- CuInZrSe₃ (#63), point defect Cu_Zr, in the growth that favours it most: r²SCAN with HSE06 band edges (remark: further charges may be stable) formation energy for E_F in the middle of the band gap 1.05 eV
- stannite copper magnesium tin sulfide, point defect Cu_Mg, in the growth that favours it most: r²SCAN with HSE06 band edges formation energy for E_F in the middle of the band gap 0.20 eV
- struvite (NH₄MgPO₄·6H₂O), point defect Tm_Mg, in equilibrium with the phases into which the crystal would decompose: r²SCAN+rVV10 with HSE06 band edges formation energy for E_F in the middle of the band gap 1.59 eV
- IrSbP (#14), point defect V_Sb, in the growth that favours it most: r²SCAN with HSE06 band edges formation energy for E_F in the middle of the band gap 3.26 eV
- CdGaON (#29), point defect Ho_Cd, in equilibrium with the phases into which the crystal would decompose: r²SCAN with HSE06 band edges formation energy for E_F in the middle of the band gap 0.44 eV
- Cu₂CdSiS₄ (#31), point defect Si_Cu, in the growth that favours it most: r²SCAN with HSE06 band edges formation energy for E_F in the middle of the band gap 2.70 eV
- BaAgAs (#194), point defect V_Ba, in the growth that favours it most: r²SCAN+rVV10 with HSE06 band edges formation energy for E_F in the middle of the band gap 0.71 eV
- ordered HgGeAs₀.₅P₁.₅ (#5), point defect V_Ge, in the growth that favours it most: r²SCAN with HSE06 band edges formation energy for E_F in the middle of the band gap 1.10 eV
- cesium hexafluorozirconate (#164), point defect Er_Zr, in the growth that favours it most: r²SCAN with HSE06 band edges (remark: further charges may be stable) formation energy for E_F in the middle of the band gap -0.74 eV
- Te₂SO₇ (#31), point defect V_O, site 2a at 0 0.06 0.91, in the growth that favours it most: r²SCAN+rVV10 with HSE06 band edges (remark: further charges may be stable; The perfect crystal gains by a distortion that a defect or a carrier set off in another calculation, so it is probably unstable at 0 K, and these numbers are for the undistorted form) formation energy for E_F in the middle of the band gap 1.19 eV
- ordered Ga₀.₂₅Al₀.₇₅N (#8), point defect Fe_Ga, in the growth that favours it most: r²SCAN with HSE06 band edges formation energy for E_F in the middle of the band gap 1.39 eV
- Ag₃BiO₃ (#80), point defect F_O, site 8b at 0.04 0.28 0.65, in equilibrium with the phases into which the crystal would decompose: r²SCAN with HSE06 band edges (remark: further charges may be stable) formation energy for E_F in the middle of the band gap 1.16 eV
- Bi3(TeO6)(BO3) (P63), Si on B's site, in the growth that favours it most: r²SCAN with HSE06 band edges formation energy for E_F in the middle of the band gap 2.76 eV
- alpha-Mg3Bi2 (P-3m1), interstitial Mg, in the growth that favours it most: r²SCAN+rVV10 with HSE06 band edges (remark: further charges may be stable) formation energy for E_F in the middle of the band gap 0.64 eV
- Ta₆O₁₃(TeO₃)₂ (#176), point defect V_Te, in the growth that favours it most: r²SCAN+rVV10 with HSE06 band edges formation energy for E_F in the middle of the band gap 2.52 eV
- YBiSe₃ (#11), point defect V_Y, in the growth that favours it most: r²SCAN+rVV10 with HSE06 band edges (remark: further charges may be stable) formation energy for E_F in the middle of the band gap 1.14 eV